Calculated properties

Au5Al in P4/mmm / DFT-PBEsol / lattice constant a: 3.447 Å / c lattice constant: 8.452 Å / density ρ: 16.73 g/cm3 / average nearest-neighbour interatomic distance: 2.752 Å
NbPdSi in Pnma, -2.4% biaxial strain in the (010) plane / DFT-PBEsol / E_strained − E_unstrained: 13.80 meV atom⁻¹ / avg. in-plane stress (+ = tension): -6.553 GPa
Li4UO5 in I4/m, +2.25% biaxial strain parallel to (001) / DFT-PBEsol / calculated band-gap energy: 2.1 eV
Pd5Mg in C2/m / r2SCAN+SOC / mean density of states in a window of roughly ±0.2 eV centred on EF: 1.149 states/eV per atom
Ti2Ag3 in P4/nmm / DFT-PBEsol / V/N: 16 Å³/atom
BaNi4InO7 in F-43m, FM configuration / DFT-r2SCAN / V/N: 13 Å³/atom
CaGeCl4 in C2/m / r2SCAN-L / CBM effective mass: 0.72 mₑ
LaNiPtSn2 in P4/nmm / TM / V/N: 21 Å³/atom